First-principles data

Ge₃Sn in #186 was studied in GGA-PBE, where its formation enthalpy equals 0.05 eV atom⁻¹.